DFT results

Crystal & Space group & Case & Method & Remark & Result \\
\hline
wurtzite aluminum nitride & No. 186 & S substituting for N neighboring Ti substituting for Al, most stable geometry for each charge state & DD-r2SCAN & the pair may not be bound; not checked against measurements & lowest principal value of the force dipole tensor at defect charge q = +2, Fermi level at the top of the valence band (positive when it dilates the crystal) 16.9 eV; P2 (principal elastic dipole components ordered P1 ≤ P2 ≤ P3, positive = expansive), q = +2, EF = E_VBM 16.9 eV; maximum principal elastic dipole, charge +2, EF − E_VBM = 0 (positive for expansion) 25.3 eV \\
hydrogen-terminated germanium (111) with one Ge-H bond per top-layer atom & - & etch step (*Ge)GeHCl2 → *GeH + GeCl2(g) (GeCl2 leaving), 1.25 nm² supercell & RPBE//r2SCAN+rVV10 & r2SCAN+rVV10 missed its lab check on desorption & energy change on reaction to the separated products 0.25 eV \\
zinc-blende gallium arsenide & - & Au substituting for Ga, charge +1, spin 3/2, about C3v symmetry, nucleus: As with 4 Ga at 2.45 to 2.46 Å, 6.19 Å from the atom with the most spin, mean of 6 alike & PBEsol on HSE06 geometries & the ground state is unsure; not a gapped ground state in this method & ⁷⁵As NQCC 6.31 MHz; integrated spin magnetization in the atom's Voronoi volume 0.040 electrons \\
bare θ-TaN(0001), ending in Ta & - & surface Ta atom (bonded to 3 N, and to O of the adsorbate; level with the adsorbate-free surface's top heavy atom; one of 6 alike) beside reacted RuO4 (split into Ru (on Ta) and 4 × O (on Ta)), adsorbed at a surface density of 1.12 × 10¹⁴ per cm² & r2SCAN ΔSCF on r2SCAN+rVV10 geometries & its lab check passed, but had no case like this; the surface is metastable, as it has a lower form; other products may be lower & ΔEB(Ta 4f7/2) relative to the substrate line -0.45 eV; Ta 4f7/2 initial-state shift vs. the substrate line -0.07 eV; Ta 4f7/2 core-level shift from the substrate line (final-state part only) -0.38 eV \\
β-Ga2O3 & C2/m & C on O's site next to Zn on Ga's site, charge 0, spin 1/2, on the Ga site with 4 O at a mean 1.84 Å and the O site with 3 Ga at a mean 1.87 Å, about C1 symmetry, nucleus: Zn with 3 O at 1.88 to 1.95 Å and 1 C at 2.15 Å, part of the defect, 2.15 Å from the atom with the most spin & DD-PBE0 on HSE06 geometries & the isotropic part lacks core polarization & isotropic part of the zinc-67 hyperfine coupling 73.4 MHz; Zn-67 anisotropic HFCC A_dip (A∥ = A_iso + 2A_dip) 11.5 MHz \\
m-hafnium oxide & - & S substituting for O neighboring H at an interstitial site, charge +3, on the O site with 3 Hf at 2.04 to 2.14 Å, atom: S with 1 O at 1.70 Å and 4 Hf at 2.50 to 3.23 Å, part of the defect & HSE06 ΔSCF on r2SCAN geometries & such values missed their lab check, which had only other elements & S 2p core-level binding energy shift relative to substitutional S on the O site in charge state 0 3.63 eV \\
atomic Si adsorbed on Si-terminated Mo3Si(110) precovered with 11.8 O per nm² & - & 1.35 nm² surface supercell & rev-vdW-DF2 & the surface itself rearranges; the layer rearranges into a higher form than its reference, and a lower one may exist; the layer has a lower arrangement that the search missed & nearest-neighbor distance from adsorbate Si to surface Si 2.34 angstrom; nearest-neighbour Si_ads–Mo_surf distance 2.68 angstrom \\
α-Al2O3 & R-3c & Cl on O's site next to N on O's site, charge +1, spin 1/2, about C1 symmetry, nucleus: Al with 5 O at 1.87 to 1.99 Å and 1 N at 1.93 Å, 1.93 Å from the atom with the most spin & PBEsol on HSE06 geometries & the isotropic part lacks core polarization & ²⁷Al Fermi contact coupling A_iso -16.8 MHz; b(²⁷Al) = (A∥ − A_iso)/2 1.15 MHz \\
N2 adsorbed on Cl-precovered Ir(111) with 7.8 Cl atoms per nm² & - & 1.03 nm² surface supercell & rev-vdW-DF2 & the layer rearranges into a higher form than its reference, and a lower one may exist; the search may have missed a lower arrangement of the layer & Bader net charge Q_ads -0.11 e; ΔWF on adsorption -0.04 eV; highest adsorbate normal-mode frequency (harmonic approximation) 2189 cm⁻¹ \\
pristine Rh(111) slab & - & band of the C-H stretch of CH3 bonded to two Rh (the lower in wavenumber of 2 such; one mode per cell) at the reacting site before the step Me* + H* → CH4 (earlier: CH4 dissociates at a bond to H), 1.0 nm² supercell & rev-vdW-DF2 & such values missed their lab check in r2SCAN+rVV10 & ν̃_harm 2387 cm⁻¹ \\
pristine Ru(0001) slab & - & band of the antisymmetric deformation of CH3 bonded to three Ru (4 modes per cell) at the reacting site before the step AlMe2* → AlMe* + Me* (earlier: AlMe3 monomer dissociates at its bond to Me), 1.0 nm² supercell & PBEsol & such values missed their lab check in r2SCAN+rVV10; one Me had left the Al atom beforehand, which the equation doesn't show; other bonds also changed, which the equation doesn't show & intensity-weighted ⟨ν̃_harm⟩ 1218 cm⁻¹ \\
BN & F-43m & N on B's site, charge +1, spin 1/2, about C3v symmetry, nucleus: N with 3 N at 1.46 Å, part of the defect, 2.03 Å from the atom with the most spin & r2SCAN on HSE06 geometries & in a test radical the isotropic part was over 25% off the all-electron value & isotropic part of the nitrogen-14 hyperfine tensor 133 MHz; ¹⁴N anisotropic hyperfine constant b (A∥ = a + 2b) 19.6 MHz \\
Si–Si bond cleavage in the SiGe cluster model SiF3-Si(SiH3)2GeH3 by F⁻ in aqueous solution & - & explicit solvation by 3 further H2O, 1 mol dm⁻³ etchant, by an associative mechanism & ωB97M-V/SMD//B3LYP-D4 & this method missed its lab check; the vibrations don't confirm a saddle & gas-phase electronic term ΔE‡_gas of the Gibbs energy of activation at 25 °C 47.3 kJ mol⁻¹; continuum solvation contribution to the Gibbs energy of activation at 25 °C -10.5 kJ mol⁻¹; zero-point energy contribution to the Gibbs free energy of activation at 25 °C 0.3 kJ mol⁻¹; thermal enthalpy component of the free energy barrier at 25 °C -6.1 kJ mol⁻¹; entropic contribution (−TΔS‡) to the Gibbs free energy of activation at 25 °C 10.1 kJ mol⁻¹ \\
oxygen vacancy near the interface of (0001)-oriented GaN with HfO2 & - & interface 1 between GaN (Ga face, (0001)) and amorphous HfO2, 0.8 Å into the HfO2 & HISS & one site in one model; one charge is only metastable; the glass itself may hold the carrier; includes a wider rearrangement of the stack; the same calculation in HSE06 missed its lab check & ε(0/-1) − E_VBM, GaN 5.02 eV; ε(0/-2) − E_VBM, GaN 4.91 eV \\
CH4 adsorption complex on graphite(0001) & - & adsorbed as the whole molecule, 0.77 per square nanometre & rev-vdW-DF2//r2SCAN+rVV10 & - & adsorption energy, negative when adsorption is favourable -0.14 eV \\
product complex of the gas-phase ligand exchange AlHF2 + AlH3 → AlH2F + AlH2F & - & spin multiplicity 1 & ωB97X-D3(BJ) & - & r(Al–F) for the bond made in the reaction 1.83 angstrom; aluminum-fluorine bond order from Mayer analysis for the bond that the reaction forms 0.57 \\
Lu-doped polar orthorhombic Hf0.5Zr0.5O2 (Pca2₁) with Lu on 6.25% of cation sites and charge-compensating vacancies on 1.56% of O sites & - & biaxially strained (0%) (111) film, single Hf15Zr15Lu2O63 SQS, coherent polarization reversal, O-crossing path through Pbcm (cation planes traversed) & r2SCAN+rVV10 & - & V/N_cation at the transition state 33.20 Å³; computed energy band gap (at the transition state) 3.78 eV \\
glassy GeO2 & - & one HF molecule & transition-state theory on rev-vdW-DF2 on r2SCAN+rVV10 geometries & not checked against measurements; a learned potential made the glass; uncertain by an order of magnitude or more; a real film may be far more permeable; in some cells a lower path may be missing, or the gas reacts beyond the saddle, or one of the path's saddles is unconfirmed, so the barrier may be too low & log₁₀[P/(mol m⁻¹ s⁻¹ Pa⁻¹)] for the dilute gas at 200 °C, 5-cell median -15.2; log₁₀[P/(mol m⁻¹ s⁻¹ Pa⁻¹)] for the dilute gas at 400 °C, 5-cell median -15.1 \\
OH-terminated α-cristobalite SiO2(101), 4.9 single SiOH/nm² & - & reaction O-Ni(C5H5)* + H2O + H2O → O-Ni(OH)* + CpH + H2O (co-reactant's ligand exchange; following O-H* + NiCp2 → O-Ni(C5H5)* + CpH; the grafted Ni is bonded to one O of the surface), surface cell area 1.63 nm² & RPBE//r2SCAN+rVV10 & r2SCAN+rVV10 missed its lab check on barriers; a higher saddle may lie on the way; a spin crossing wasn't calculated; the path was followed in a higher electronic state & Ea (relative to the adsorbed state) 1.40 eV; transition state energy with respect to the isolated reactants 0.78 eV; reverse activation barrier measured from the adsorbed final state 0.85 eV; overall energy barrier including desorption (largest rise from any state to a later one) 1.40 eV \\
Ni2Si & Pnma & In on Si's site, rich limits set by the pure elements or spontaneous vacancies, ignoring other compounds & optB86b-vdW on r2SCAN geometries & not checked against measurements & In impurity formation energy in the Ni-rich limit, referenced to bulk In 0.17 eV; In impurity formation energy in the Si-rich limit, referenced to bulk In 1.78 eV \\
glassy ZnSnO3 & - & reaction Zn-O + H2 → Zn-H + H-O of one molecule with one Zn-O bond, breaking one 1.88 Å bond picked to give a low-energy product, where the target Zn has 4 bonds to O and the outgoing O has 3 to Zn, the breaking one meeting the others at 97° and 101° & PBE0-D3(BJ) on r2SCAN+rVV10 geometries & a learned potential made the glass & computed gamma-point energy gap of the simulation cell before exposure to the molecule 3.16 eV \\
amorphous In-Ga mixed oxide with a molar In-to-Ga ratio of 1:5 & - & O atom (bonded to 2 Ga; 1.54 Å from the defect) at interstitial H (charge +1; as a hydroxyl; nearest metals Ga at 2.4 Å, Ga at 2.5 Å, In at 2.5 Å, Ga at 2.7 Å and Ga at 3.3 Å) & HSE06 on r2SCAN geometries & such values missed their lab check; a learned potential made the glass & ¹⁷O QCC (C_Q) -5.19 MHz \\
V_O near the a-SiO2/1L-MoS2 interface & - & at a depth of 7.5 Å in amorphous SiO2 from interface 1, 2-fold coordinated by Si & HSE06+D3(BJ) & one site in one model; shallow levels aren't counted & stable charge state across the band gap of monolayer MoS2 0.00 e \\
H12Si108 model of a-Si:H with 10% H & - & reaction Si-H + NH3 → Si-NH2 + H2 of one molecule with one Si-H bond, a single Si–H bond, 1.51 Å, chosen for a low product, whose attacked Si has 1 H and 3 Si nearest neighbours and whose leaving H has 1 Si & r2SCAN on r2SCAN+rVV10 geometries & barely checked against measurements; a learned potential made the glass; probably about 0.2 eV too low, to judge by coupled cluster on molecules; the highest of 2 saddles & ΔE‡ relative to the molecule's lowest minimum beside the bond 0.82 eV \\